NbMnGe(10$\bar{1}$0) surface [P$\bar{6}$2m] (outermost layer NbMnGe, subsurface Mn) was studied in DFT-r2SCAN, where its work function equals 4.3 eV.